{"compound": "H2SeO3", "space_group": "P-1", "method": "r2SCAN+D4", "theoretical bandgap [eV]": 4.72}
{"compound": "LiVF6", "space_group": "C2/m", "method": "HSE06", "theoretical bandgap [eV]": 4.89}
{"compound": "tetragonal CsCoO₂", "space_group": "I4̄2d, no. 122", "method": "r2SCAN+U", "theoretical direct band gap [eV]": 1.60}
{"compound": "Li2SrSnS4", "space_group": "I-42m", "method": "r2SCAN", "magnetic moment per atom [μB/atom]": 0.00}
{"compound": "rhombohedral P₄S₃", "space_group": "R3m, no. 160", "method": "r2SCAN+rVV10", "ρ [g/cm³]": 2.17, "energy above the convex hull of competing phases [meV per atom]": 5, "cohesive energy per atom [eV atom⁻¹]": 3.50, "lab value": "P4S3 (Pnma): density 2.03 g/cm³ (290 K, specific gravity at 17 C)"}
{"compound": "monoclinic Sm(OH)S·H₂O", "space_group": "Cm, no. 8", "method": "r2SCAN", "remark": "4f moments left out", "magnetic moment per atom [μB/atom]": 0.00}
{"compound": "rhombohedral VCrC₂", "space_group": "R3̄m, no. 166", "method": "r2SCAN", "formation energy per atom [eV atom⁻¹]": -0.21}
{"compound": "Cs5HoTe4", "space_group": "I41/amd", "method": "PBE", "remark": "4f levels left out", "theoretical bandgap [eV]": 1.52}
{"compound": "rhombohedral MnHPO₃", "space_group": "R3̄, no. 148", "method": "r2SCAN+U", "ρ [g/cm³]": 3.10}
{"compound": "rhombohedral HfTa₃O₆", "space_group": "R3̄, no. 148", "method": "r2SCAN", "ρ [g/cm³]": 9.77, "energy above the convex hull of competing phases [meV per atom]": 2, "cohesive energy per atom [eV atom⁻¹]": 7.61}
{"compound": "trigonal Cu₄Mg₅S₇", "space_group": "P3̄m1, no. 164", "method": "r2SCAN", "ρ [g/cm³]": 3.83, "energy above the convex hull of competing phases [meV per atom]": 46, "cohesive energy per atom [eV atom⁻¹]": 3.88}
{"compound": "monoclinic MgCd₂WO₆", "space_group": "C2/m, no. 12", "method": "r2SCANh", "theoretical bandgap [eV]": 3.59}
{"compound": "rhombohedral HgTlSi₅As₃", "space_group": "R3m, no. 160", "method": "r2SCAN+rVV10", "hole effective mass in the lightest direction [m₀]": 0.73, "mh* along the heaviest direction [m₀]": 2.24, "hole DOS mass [m₀]": 2.93, "energy separation to the next band at the valence band maximum [eV]": 0.44, "minimum splitting between the top two valence bands near the VBM [eV]": 0.16, "absolute VBM offset between spin channels [eV]": 0.00}
{"compound": "triclinic CaVO₂(SO₃)", "space_group": "P1̄, no. 2", "method": "r2SCAN", "volume per atom [Å^3/atom]": 12.2}
{"compound": "Fe₃Al₂Si₃O₁₂ garnet", "method": "r2SCAN+U", "remark": "the magnetic order is undecided", "maximum local magnetic moment [Bohr magnetons]": 3.56, "saturation magnetic polarisation Js [T]": 0.00, "ferromagnetic stabilization energy relative to the lowest competing magnetic order [meV per magnetic atom]": -2}
{"compound": "rhombohedral ZrIBr", "space_group": "R3̄, no. 148", "method": "r2SCAN+rVV10", "formation energy per atom [eV atom⁻¹]": -1.21}
{"compound": "MoPt2-type WPt₂", "method": "r2SCAN", "bulk elastic modulus [GPa]": 316}
{"compound": "CuHgO2", "space_group": "I41/a", "system": "element: Cu", "method": "PBEsol+U+V", "average U value from linear response theory [eV]": 9.65, "mean linear-response V (metal–ligand) [eV]": 1.17, "d-state share of the valence band edge calculated with PBEsol+U+V [%]": 9}
{"compound": "tetragonal KMgInSb₂", "space_group": "I4̄m2, no. 119", "method": "HSEsol", "volume per atom [Å^3/atom]": 31.7}
{"compound": "tetragonal Tl₂MoF₆", "space_group": "I4/mmm, no. 139", "method": "r2SCAN+U", "theoretical direct band gap [eV]": 2.11}
{"compound": "tetragonal Li₂RhF₇", "space_group": "P4₂/m, no. 84", "method": "PBE", "volume per atom [Å^3/atom]": 16.6}
{"compound": "triclinic Gd₂Th₅O₁₃", "space_group": "P1, no. 1", "method": "r2SCAN", "ρ [g/cm³]": 9.22, "energy above the convex hull of competing phases [meV per atom]": 45, "cohesive energy per atom [eV atom⁻¹]": 7.76}
{"compound": "MnP-type NiSi", "space_group": "Pnma", "method": "r2SCAN", "magnetic moment per atom [μB/atom]": 0.00}
{"compound": "cubic ScNi₂Ga", "space_group": "Fm3̄m, no. 225", "method": "r2SCAN", "ρ [g/cm³]": 7.18, "cohesive energy per atom [eV atom⁻¹]": 4.60, "density of states at the Fermi level [per eV per atom]": 0.57}
{"compound": "Gd2In", "space_group": "P63/mmc", "method": "r2SCAN", "formation energy per atom [eV atom⁻¹]": -0.48}
{"compound": "cubic NaCaBi", "space_group": "F4̄3m, no. 216", "method": "r2SCAN+rVV10", "volume per atom [Å^3/atom]": 34.3}
{"compound": "orthorhombic MnRuAl", "space_group": "Cmmm, no. 65", "method": "r2SCAN", "maximum local magnetic moment [Bohr magnetons]": 3.41, "saturation magnetic polarisation Js [T]": 0.02, "absolute value of the spin polarization at EF [%]": 61, "ferromagnetic stabilization energy relative to the lowest competing magnetic order [meV per magnetic atom]": -230}
{"compound": "triclinic Tm(OH)₃", "space_group": "P1, no. 1", "method": "HSE06", "remark": "4f levels left out", "theoretical bandgap [eV]": 6.70}
{"compound": "Er3V2B10", "space_group": "P6/mmm", "method": "PBE", "volume per atom [Å^3/atom]": 9.9}
{"compound": "orthorhombic Co(OH)F", "space_group": "Pmn2₁, no. 31", "method": "r2SCAN+rVV10", "ρ [g/cm³]": 4.45}
{"compound": "Ti3VNi4Sn4", "space_group": "P-43m", "method": "r2SCAN", "formation energy per atom [eV atom⁻¹]": -0.46}
{"compound": "orthorhombic NpSe₂", "space_group": "Cmcm, no. 63", "method": "r2SCAN+rVV10", "volume per atom [Å^3/atom]": 25.1}